Computed values

Within r2SCAN, Th3In2Po3 (space group P4/mmm) is found to have a net magnetic moment of 0.00 μB per atom.